First-principles data

1. a-InGaZnO₄ obtained at a quenching rate of 3 K ps⁻¹, O atom (bonded to 2 Ga and 2 Zn; 3.24 Å from the defect) at interstitial H (charge -1; as a hydroxyl; nearest metals Ga at 2.6 Å, Ga at 2.6 Å, Zn at 3.1 Å, Zn at 3.1 Å and Zn at 3.2 Å): LAK on r²SCAN geometries (remark: such values missed their lab check; a learned potential made the glass; metals trap two of the electrons, and in HSE06 such forms are almost never as stable as charge +1; includes a lasting rearrangement of the glass) ¹⁷O QCC (C_Q) -3.01 MHz
2. polar orthorhombic (Pca21) ZrO2 with Yb on 18.8% of the cation sites and compensating vacancies on 4.69% of the O sites, stress-free, one quasi-random Zr26Yb6O61 cell: DFT-PBEsol (remark: not checked against measurements; the polar phase is strongly distorted) lattice parameter a 5.218 Å, b 5.112 Å, lattice constant c 5.127 Å
3. H₂O₂/hydroxylated bixbyite Y₂O₃(111), bridging OH density 3.1 nm⁻², coverage 0.52 per nm², intact: r²SCAN+rVV10 (remark: at best metastable, as a reacted form is lower in r2SCAN+rVV10; a bond of the surface opens) adsorbate charge state from Bader charge analysis (net charge, electron gain negative) -0.12 e, adsorption-induced vacuum level shift 0.37 eV
4. Si₂ON₂ (Cmc2₁), ruthenium interstitial (Ruᵢ): r²SCAN with HSE06 band edges (remark: a lower state may be missing) zero-phonon energy for hole capture at a centre of charge 0 3.44 eV, Franck–Condon relaxation energy on hole trapping by the 0 charge state 2.13 eV, ⟨ħω⟩ (h⁺ capture, initial q = 0) 48 meV, classical barrier ΔEb for non-radiative hole capture in the 0 charge state 0.20 eV, PL FWHM (300 K, hole capture, initial charge 0) 0.88 eV
5. amorphous In-Ga-Zn oxide (In:Ga:Zn = 5:1:3), O atom (bonded to 2 In and 2 Zn; 3.80 Å from the defect) at interstitial H (charge -1; as H on metal; nearest metals In at 1.8 Å, In at 2.3 Å, In at 2.4 Å, Zn at 2.7 Å and In at 3.4 Å): DFT-r2SCAN (remark: such values missed their lab check; a learned potential made the glass; usually not the lowest form at this charge; includes a lasting rearrangement of the glass) ¹⁷O QCC (C_Q) 2.45 MHz, electric field gradient asymmetry parameter 0.50
6. quartz (SiO₂) (P3₂21), substitutional zinc on the silicon site (ZnSi): DFT-HSE06 (remark: the host's gap may be too narrow) trap level Et − Ev (1-/2-) 3.20 eV, trap depth Ec − Et (1-/2-) 4.61 eV
7. clean p(2×2)-reconstructed Si(100) surface with asymmetric (buckled) dimers after uptake of 3.4 HBr/nm², removal of one surface atom as SiBr(g), 1.18 nm² cell: rev-vdW-DF2//r²SCAN+rVV10 (remark: not checked against measurements; an upper bound) E_removal (easiest site found, any ligands from the surface) 5.92 eV
8. amorphous In-Ga-Zn oxide (In:Ga:Zn = 2:1:1), H atom (neighbours In at 1.82 Å (which has 5 O), In at 2.07 Å (4 O); nearest O at 2.61 and 2.68 Å) at an O vacancy holding one H (charge -1; as H on metal; the missing O was bonded to 3 In and 1 Ga; nearest metals In at 1.8 Å, In at 2.4 Å, Ga at 2.6 Å, In at 3.5 Å and In at 3.6 Å): DFT-r2SCAN (remark: such values missed their lab check, which had only other elements; a learned potential made the glass; it may ionize in a larger cell; metals trap two of the electrons, and in HSE06 such forms are almost never as stable as charge +1; includes a lasting rearrangement of the glass) ²H quadrupolar coupling constant (C_Q) 0.042 MHz, electric field gradient asymmetry parameter 0.57
9. AlTiAu₂ (Fm3̄m), averaged over orientations, single crystal with fully diffuse surfaces: RPBE + a Boltzmann size-effect model (remark: not checked against measurements; its bulk resistivity comes from a calculation that missed its lab check; the lattice has imaginary phonons at 295 K in one or more functionals) line resistivity at 295 K (5 nm CD, aspect ratio 1) 76.3 uOhm cm, line resistivity at 295 K (10 nm CD, aspect ratio 1) 63.2 uOhm cm, line resistivity at 295 K (20 nm CD, aspect ratio 1) 57.1 uOhm cm, line resistivity at 295 K (50 nm CD, aspect ratio 1) 53.7 uOhm cm
10. H-terminated Si₀.₅Ge₀.₅(100)-(2×1) (one H per dimer atom), C atom (in C5H9O2; bonded to 2 C and O) of reacted acetylacetone (enol) (turned into C5H9O2 (with H from the slab, on Si)), coverage 0.82 per nm²: r²SCAN ΔSCF on r²SCAN+rVV10 geometries (remark: one random arrangement of the alloy; other products may be lower) C 1s core ionization energy (relative to the vacuum level of the surface with no adsorbate, calibrated using one experimental peak) 290.66 eV
11. gas-phase reaction GeH3Cl → GeH2 + HCl: ωB97M-V//PBE0-D3(BJ) (remark: not checked against measurements) enthalpy of activation, ΔH‡, at T = 298 K for one step 226.3 kJ/mol, one-step free-energy barrier, ΔG‡, at T = 298 K and p = 1 bar 222 kJ/mol, one-step free-energy barrier, ΔG‡, at T = 500 K and p = 1 bar 218 kJ/mol, one-step free-energy barrier, ΔG‡, at T = 700 K and p = 1 bar 215 kJ/mol
12. BN (F-43m), interstitial Al, charge +3, no free-carrier scattering, 1e20 defects/cm³: HSE06 (partly with r²SCAN force constants) + T-matrix and Boltzmann transport (remark: the same calculation in r2SCAN missed its lab check on dopants that give free carriers; the defect's scattering is probably a little low) LTC at room temperature with the defect modelled as massless and altering only the interatomic force constants 374 W/m-K